DFT results

Within HLE17, monoclinic Re3S6Se4W2 (Cm, No. 8) (under 4 GPa) is found to have a density of states N(E) averaged over approximately EF ± 0.4 eV of 0.374 states/eV per atom.
Within hybrid DFT (HSE06), orthorhombic Cu2Ga3NiSc2Zr (Ima2, No. 46) is found to have a density of states N(E) averaged over approximately EF ± 0.4 eV of 0.340 states/eV per atom.
Within vdW-DF2, InV4NiSe8 (F-43m) (remark: doubtful) is found to have a density of states N(E) averaged over approximately EF ± 0.4 eV of 0.650 states/eV per atom, a spin polarization ratio near the Fermi energy of 87.53 % and a largest atomic spin magnetic moment of 1.892 μ_B.
Within optB86b-vdW, monoclinic La5Nb2O12 (C2/m, No. 12) (uniaxial strain ∥ [100]: +2.25%) is found to have a density of states N(E) averaged over approximately EF ± 0.4 eV of 0.108 states/eV per atom.
MgSn3 (P4/mmm) was studied in MS1, where its density of states N(E) averaged over approximately EF ± 0.4 eV equals 0.453 states/eV per atom.
trigonal C7Ge8Pb (P3m1, No. 156) was studied in DFT (LDA), where its density of states N(E) averaged over approximately EF ± 0.4 eV equals 0.215 states/eV per atom.
Within EV93, NiIr2Cu21 (P2/m) is found to have a density of states N(E) averaged over approximately EF ± 0.4 eV of 0.520 states/eV per atom.
trigonal ordered NbMoSe0.5Te3.5 (P3m1, No. 156) was studied in hybrid DFT (HSE06), where its density of states N(E) averaged over approximately EF ± 0.4 eV equals 0.363 states/eV per atom.
monoclinic Cu4GePbS4Se2 (Cm, No. 8) was studied in BEEF-vdW, where its density of states N(E) averaged over approximately EF ± 0.4 eV equals 0.343 states/eV per atom.
Within DFT (PBEsol), trigonal BaLuO8P2 (P-3m1, No. 164) ((0001) biaxial strain, ε = -2%) is found to have a density of states N(E) averaged over approximately EF ± 0.4 eV of 0.732 states/eV per atom, a strain-induced change in total energy of 5.727 meV/atom and a direction-averaged in-plane stress σip (positive for tension) of -3.047 GPa.
Within vdW-DF2, orthorhombic Co13Fe3 (Amm2, No. 38) is found to have a density of states N(E) averaged over approximately EF ± 0.4 eV of 1.269 states/eV per atom, a spin polarization ratio near the Fermi energy of -33.02 % and a largest atomic spin magnetic moment of 2.420 μ_B.
orthorhombic Pd2Sn (Cmc21, No. 36) was studied in DFT (r2SCAN), where its density of states N(E) averaged over approximately EF ± 0.4 eV equals 0.393 states/eV per atom, its G_Hill equals 35.26 GPa, its E_VRH equals 97.50 GPa, its Poisson's ratio (Hill) equals 0.383, its vL (polycrystal) equals 4.168 km s⁻¹ and its polycrystalline shear wave velocity equals 1.818 km s⁻¹.
hexagonal Au3Cr (P63/mmc, No. 194) (spin spiral with a rotation angle of 90°) was studied in BLYP, where its density of states N(E) averaged over approximately EF ± 0.4 eV equals 0.430 states/eV per atom, its largest atomic spin magnetic moment equals 3.917 μ_B and its relative energy (ferromagnetic start = 0) equals -45.07 meV per Cr atom.
Within DFT (r2SCAN), cubic IrMo2NiSi2 (F-43m, No. 216) is found to have a density of states N(E) averaged over approximately EF ± 0.4 eV of 0.918 states/eV per atom.
Within vdW-DF2, trigonal Al2B5InN8 (P3m1, No. 156) (keeping the GaAl2B5N8 lattice) is found to have a density of states N(E) averaged over approximately EF ± 0.4 eV of 0.256 states/eV per atom.
Within SCAN+rVV10, Nb3Cr8Zn (P3m1) is found to have a density of states N(E) averaged over approximately EF ± 0.4 eV of 0.858 states/eV per atom.
Within r2SCAN+rVV10, orthorhombic Pd2Si3TiZr2 (Cmc21, No. 36) is found to have a density of states N(E) averaged over approximately EF ± 0.4 eV of 0.457 states/eV per atom.
monoclinic Ge3Mg2S6Zn (P2/m, No. 10) was studied in DFT (r2SCAN), where its density of states N(E) averaged over approximately EF ± 0.4 eV equals 0.038 states/eV per atom.
monoclinic Co2CuO4Pt (P2/c, No. 13) (under 6 GPa) was studied in TM, where its density of states N(E) averaged over approximately EF ± 0.4 eV equals 0.302 states/eV per atom.
tetragonal AlCu2Ti (P4/mmm, No. 123) (P4/mmm-ordered, unlike-pair fraction 33%) was studied in DFT (r2SCAN), where its density of states N(E) averaged over approximately EF ± 0.4 eV equals 0.518 states/eV per atom, its spin polarization ratio near the Fermi energy equals 13.55 %, its largest atomic spin magnetic moment equals 0.655 μ_B and its ΔE vs. Fm-3m order equals 107.0 meV/atom.
trigonal Ag2Ca3P4Sn2 (P-3m1, No. 164) was studied in r2SCAN+rVV10, where its density of states N(E) averaged over approximately EF ± 0.4 eV equals 0.134 states/eV per atom.
tetragonal MnN (I4/mmm, No. 139) ((001) biaxial strain, ε = -1%) was studied in DFT (PBEsol), where its density of states N(E) averaged over approximately EF ± 0.4 eV equals 0.578 states/eV per atom, its largest atomic spin magnetic moment equals 2.860 μ_B, its MCA energy (positive for easy-axis anisotropy) equals 0.078 meV/atom, its μ_orb of the most magnetic element equals -0.005 μ_B, its strain-induced change in total energy equals 2.960 meV/atom and its direction-averaged in-plane stress σip (positive for tension) equals -5.395 GPa. When unstrained MnN (θ, tetragonally distorted rocksalt, I4/mmm) is measured, the ordered moment is 3.3 μB (for Mn, 298 K, neutron powder diffraction).
trigonal AlCo7FeTa3 (P3m1, No. 156) was studied in DFT (PBEsol), where its density of states N(E) averaged over approximately EF ± 0.4 eV equals 1.188 states/eV per atom, its spin polarization ratio near the Fermi energy equals -5.88 % and its largest atomic spin magnetic moment equals 1.073 μ_B.
Within optB88-vdW, monoclinic ordered Ru3Al2Si0.5Ge0.5 (C2/m, No. 12) (+1% [100] uniaxial strain, lateral dimensions fixed) is found to have a density of states N(E) averaged over approximately EF ± 0.4 eV of 0.570 states/eV per atom.